DFT results

amorphous SiO<sub>2</sub> surface with an OH density of 4.1 nm⁻², reaction O-H* + Ru(tmm)(CO)3 → O-Ru(CO)3(tmm·H)* (Ru(tmm)(CO)3 = tricarbonyl(trimethylenemethane)ruthenium) at a full inhibitor layer of methanesulfonic acid (bound by MeSO3H + OH* → CH3SO3* + H2O; 3.4 per nm²), less one molecule per cell,, cell footprint 1.45 nm² / rev-vdW-DF2//r2SCAN+rVV10 (remark: not checked against measurements; from a constrained structure, not a true saddle; one patch of a glass that a learned potential made; the slab has a lower form) / transition-state energy (relative to the separated reactants) 0.77 eV / activation barrier (from the adsorbed state) 1.52 eV / shift of the transition-state energy by the inhibitor (inhibited less uninhibited surface, each at its best site) 0.54 eV
the reaction SiClCH3* → CH3* + SiCl* on Si-terminated C54-TiSi2(111) / harmonic transition-state theory on RPBE//rev-vdW-DF2 / log10 of the forward rate constant in s⁻¹ (200 °C) -0.4 / log10 of the forward rate constant in s⁻¹ (300 °C) 1.9 / log10 of the forward rate constant in s⁻¹ (400 °C) 3.5 / log10 of the backward rate constant in s⁻¹ (300 °C, per site at unit coverages) 6.7
clean Cu(111), reaction HfCp(NMe2)3 → Hf(C5H5)(NMe2)2* + NMe2* (HfCp(NMe2)3 = (cyclopentadienyl)tris(dimethylamido)hafnium) at a full inhibitor layer of ethanol (bound by EtOH → C2H5O* + ½ H2; 4.7 per nm²), less one molecule per cell,, supercell area 1.48 nm², p<sub>gas</sub> = 10 Pa / transition-state theory on r2SCAN+rVV10 (remark: not checked against measurements; an unconfirmed saddle; includes a rearrangement of the surface; the inhibitors move aside, over an unknown barrier; with estimated vibrations) / log10 of the prefactor of the reaction from the adsorbed state in s⁻¹ (250 °C) 9.8 / log10 of the rate constant of the reaction from the adsorbed state in s⁻¹ (250 °C) 5.9
monoclinic HfO<sub>2</sub>, pair made of an interstitial hydrogen atom and a lanthanum substitutional on hafnium, charge +1, spin 1/2, about C1 symmetry, nucleus: Hf with 7 O at 2.02 to 2.47 Å, 2.05 Å from the atom with the most spin / DFT-HSE06 / net spin on the atom (in its Voronoi cell) -0.014 electrons / net s spin on the atom (in its PAW sphere) -0.001 electrons / net p spin on the atom (in its PAW sphere) -0.001 electrons / net d spin on the atom (in its PAW sphere) -0.013 electrons
breaking of the silicon-silicon bond in Si(SiH<sub>3</sub>)<sub>2</sub>(OH)-SiH<sub>3</sub> (a molecular model of silicon) by the H<sub>2</sub>F<sub>3</sub>⁻ ion in water, microsolvated by 3 extra waters, 1 mol/L etchant, associative route / ωB97M-V/C-PCM//B3LYP-D4 (remark: this method missed its lab check) / Gibbs energy of the reactant complex relative to the separated reactants (25 °C) 24.2 kJ/mol / Gibbs energy of the first transition state relative to the separated reactants (Si-F forms and 2 H transfers, 25 °C) 62.0 kJ/mol / Gibbs energy of the first intermediate relative to the separated reactants (adduct, 25 °C) 46.0 kJ/mol / Gibbs energy of the second transition state relative to the separated reactants (Si-Si breaks and H transfer, 25 °C) 82.5 kJ/mol / Gibbs energy of the second intermediate relative to the separated reactants (with the bond broken and a new group on the center, 25 °C) 72.0 kJ/mol / Gibbs energy of the product complex relative to the separated reactants (25 °C) -76.1 kJ/mol
gas-phase negative ion formation via e⁻ + MoCl<sub>3</sub>I → MoCl<sub>2</sub>I⁻ + Cl / r2SCAN-D4//ωB97X-D3(BJ) (remark: not checked against measurements) / thermochemical threshold energy at 0 K 1.22 eV
layered hexagonal AlN alloyed with Ca and Si (8.33% and 8.33% of the cation sublattice, respectively), flat layers imposed, in-plane lattice fixed to that of wurtzite (0001) at 0% biaxial strain, one Al<sub>40</sub>Ca<sub>4</sub>Si<sub>4</sub>N<sub>48</sub> special quasirandom structure / DFT (LDA) (remark: not checked against measurements) / lattice constant a 3.124 Å / lattice constant c 4.412 Å
CH<sub>3</sub>C(CH)C(CH<sub>2</sub>)CH<sub>2</sub>(ads) on Ru(10-15) / r2SCAN+rVV10//rev-vdW-DF2 (remark: the same calculation in rev-vdW-DF2 missed its lab check) / formation energy (against CH4(g) and H2(g)) 3.97 eV
Cl in place of one N atom 0.8 Å below the N-terminated ε-TaN(10-11) surface, Cl relaxes off the site / rev-vdW-DF2 (remark: metastable, as the impurity lies lower away from the site) / height of Cl above the clean surface's top atoms 1.26 Å / displacement of Cl from the lattice site 2.18 Å / distance from Cl to the nearest Ta 2.45 Å / Bader charge of Cl -0.64 e / largest displacement of a host atom 0.17 Å
O3 adsorbed on bare Ge(100), with buckled dimers (p(2×2)), coverage 0.78 per nm², intact / r2SCAN+rVV10 (remark: at best metastable, as a reacted form is lower in r2SCAN+rVV10) / shortest bond from adsorbate O to surface Ge 1.85 Å / largest change in O-O bond length on adsorption 0.194 Å
Si<sub>3</sub>H<sub>8</sub> adsorbed on a silicon-terminated TaSi<sub>2</sub>(10-12) slab precovered with 6.5 iodine atoms per nm², 1.53 nm² of surface per periodic cell / r2SCAN+rVV10//rev-vdW-DF2 (remark: the same calculation in rev-vdW-DF2 missed its lab check on clean surfaces; the surface itself rearranges; an adsorbed state may be short-lived; it may split as it lands; the search may have missed a lower arrangement of the layer) / adsorption energy (negative if bound) -0.51 eV
GaEt3 adsorbed on β-Si3N4(0001) with 6.0 NH2 and 6.0 NH per nm², coverage 0.67 per nm², intact / r2SCAN+rVV10 / shortest bond from adsorbate Ga to surface N 2.14 Å / largest change in Ga-C bond length on adsorption 0.034 Å
the gas-phase dissociative electron attachment e⁻ + SiF3(SH) → SiF3⁻ + SH / CCSD(T)//ωB97X-D3(BJ) (remark: not checked against measurements) / thermochemical threshold energy at 0 K 1.76 eV
O vacancy in amorphous In–Zn–O with a cation ratio In:Zn of 1:1, mean of the values at the individual sites / HSE06 (relaxed in HSE06) (remark: a learned potential made the glass; probably too shallow; leaves out levels buried in the valence band, so may be too shallow; some of its traps are shallow in r2SCAN, and may ionise in a larger cell) / filled Kohn-Sham defect level relative to the conduction band minimum (charge 0) -1.03 eV
gaseous CuCl(NCMe)⁻, doublet, anion of: (acetonitrile)chlorocopper / ωB97X-D3(BJ) / zero-point energy 1.242 eV / lowest harmonic wavenumber 41 cm-1 / highest harmonic wavenumber 3120 cm-1
KHgAs (P6<sub>3</sub>/mmc), crystal structure from r2SCAN / r2SCAN + Boltzmann transport with a constant mean free path (remark: not checked against measurements; without dispersion, so weakly bound layers or chains may lie too far apart; its Fermi surface is small, so slight doping could change this greatly; it has a gap, or nearly one, in some functional, so may be no metal) / transverse orbital magnetoresistance Δρ/ρ (averaged over three axes, with field times mean free path at 100 T nm) 7.7 % / transverse orbital magnetoresistance Δρ/ρ (averaged over three axes, with field times mean free path at 1000 T nm) 310 % / longitudinal orbital magnetoresistance Δρ/ρ (averaged over three axes, with field times mean free path at 100 T nm) 1.2 % / longitudinal orbital magnetoresistance Δρ/ρ (averaged over three axes, with field times mean free path at 1000 T nm) 8.1 %
InGaZnO<sub>4</sub> (amorphous), nearest metal to an H on metal at an O vacancy holding one H (charge -1; with two electrons trapped on metals) / HSE06 on r2SCAN geometries (remark: such values missed their lab check, which had only other elements; a learned potential made the glass; most sites may ionize in a larger cell; some sites include a lasting rearrangement of the glass; most sites are probably less stable than at charge +1) / size of the quadrupole coupling C_Q of ¹¹⁵In (mean over 13 sites where that is In) 300 MHz / size of the quadrupole coupling C_Q of ¹¹⁵In (lowest of 13 sites where that is In) 97 MHz / size of the quadrupole coupling C_Q of ¹¹⁵In (highest of 13 sites where that is In) 434 MHz / scatter (1σ) of the size of the quadrupole coupling C_Q of ¹¹⁵In (over 13 sites where that is In) 93 MHz / size of the quadrupole coupling C_Q of ¹¹⁵In (mean over the 5 sites where it's bonded to 4 O and 1 H) 292 MHz / size of the quadrupole coupling C_Q of ¹¹⁵In (mean over the 6 sites where it's bonded to 5 O and 1 H) 263 MHz
short-circuited metal-insulator-metal stack (metal: Ir(110), insulator: wurtzite Al<sub>0.67</sub>Sc<sub>0.33</sub>N(0001)), thickness 8 cation planes, cation-ordered alloy (zigzag chains of the less abundant cation), fcc-Ir strained in plane to the ferroelectric, atomically sharp interfaces, monodomain / TASK on r2SCAN+rVV10 geometries (remark: the same calculation in HSE06 missed its lab check) / electron barrier (interface that the polarization points away from) 2.29 eV / electron barrier (interface that the polarization points toward) 1.59 eV / hole barrier (interface that the polarization points away from) 1.49 eV / hole barrier (interface that the polarization points toward) 2.20 eV
Ru(0001)–amorphous SiO<sub>2</sub>–Ru(0001) junction with O added at an areal density of 1.1 nm⁻², O atom (bonded to 2 Si at 1.60 to 1.62 Å with an angle of 157°; 3.8 Å into the amorphous SiO2 from the electrode's outer plane) in a stack / LAK ΔSCF on r2SCAN geometries (remark: atoms' shifts narrowly missed their lab check; one small model of the interface; the oxide's binding energies are probably too high) / core-level O 1s binding energy (from the Fermi level, calibrated to one measured line) 532.22 eV
IrF<sub>5</sub>(ads) on Ir(211) / rev-vdW-DF2 / shortest bond from adsorbate Ir to surface Ir 2.61 Å / shortest bond from adsorbate F to surface Ir 2.11 Å / longest Ir-F bond length within the adsorbate 2.07 Å
theta-Al<sub>2</sub>O<sub>3</sub> (C2/m), pair made of an oxygen monovacancy and an aluminum monovacancy, charge +2, spin 3/2, on the Al site with 4 O at a mean 1.77 Å and the O site with 3 Al at a mean 1.83 Å, about Cs symmetry, nucleus: O with 2 Al at 1.90 to 1.91 Å, with the most spin / PBEsol on HSE06 geometries (remark: the ground state is unsure) / isotropic ¹⁷O hyperfine coupling a -10.6 MHz / axial ¹⁷O hyperfine coupling b (A∥ = a + 2b) -35.3 MHz / quadrupole coupling eQVzz/h of ¹⁷O -12.0 MHz / net spin on the atom (in its Voronoi cell) 0.798 electrons
zinc blende BAs, silicon substitutional on boron, defect charge +1, concentration 1e20 cm⁻³, carrier-phonon scattering not included / r2SCAN + T-matrix and Boltzmann transport (remark: this method missed its lab check on dopants that give free carriers) / reduction of the lattice thermal conductivity at 300 K 79 % / added thermal resistivity at 300 K 2.6 m K/kW
gaseous VO(NH2)2, name: diamidooxovanadium / binary-encounter-Bethe (BEB) theory on Hartree-Fock orbitals with an ωB97M-V threshold (remark: not checked against measurements; its ionization threshold is unsure; Hartree-Fock's electronic state may differ from DFT's) / total electron-impact ionization cross section at 10 eV 0.159 Å² / total electron-impact ionization cross section at 12 eV 0.427 Å² / total electron-impact ionization cross section at 15 eV 1.27 Å² / total electron-impact ionization cross section at 20 eV 3.19 Å² / total electron-impact ionization cross section at 30 eV 6.07 Å² / total electron-impact ionization cross section at 50 eV 8.70 Å²
an isolated pair of neutral Cl and Xe atoms, lowest electronic state found / scalar-relativistic r2SCAN / highest occupied orbital energy (1.2 Å apart) -1.33 eV / highest occupied orbital energy (1.3 Å apart) -2.27 eV / highest occupied orbital energy (1.4 Å apart) -2.24 eV / highest occupied orbital energy (1.5 Å apart) -2.21 eV / highest occupied orbital energy (1.6 Å apart) -2.16 eV / highest occupied orbital energy (1.8 Å apart) -2.67 eV